Calculated properties

With optB88-vdW//rev-vdW-DF2, we obtain for the surface reaction between MoO2I2* and AlH2* giving AlH2I* and MoO2I* on molybdenum (110) (remark: this method puts whole depositions too far uphill; a bond is so stretched that an adsorbate may be little more than its pieces) a reaction energy for separately adsorbed reactants and products of -0.17 eV.
Calculations on the reaction CH3CHC* → CH2CHC* + H* on Ru(0001) with optB88-vdW//rev-vdW-DF2 (remark: not checked against measurements) yield a reaction energy for separately adsorbed reactants and products of -0.03 eV.
With rev-vdW-DF2, we obtain for the surface reaction between Al(CH3)3Cl* and Rh(CO)2* giving Al(CH3)2Cl* and Rh(CH3)(CO)2* on rhodium (211) (remark: this method puts whole depositions too far uphill; a pose with a barely broken bond is lower) a reaction energy for separately adsorbed reactants and products of -1.39 eV.
With ωB97M-V//r2SCAN+rVV10, we obtain for the reaction O-H* + Mo(NtBu)2(NMe2)2 → O-Mo(NtBu)2(NMe2)* + HNMe2 (Mo(NtBu)2(NMe2)2 = bis(tert-butylimido)bis(dimethylamido)molybdenum) at a full inhibitor layer of acetic acid (bound by AcOH + OH* → C2H3O2* + H2O; 3.4 per nm²) on a-SiO2 (4.1 OH/nm²) (surface cell area 1.45 nm²) (remark: not checked against measurements; one patch of a glass that a learned potential made; the separated products may be too high; the slab has a lower form) a net reaction energy with reactants and products at infinite separation of -0.39 eV.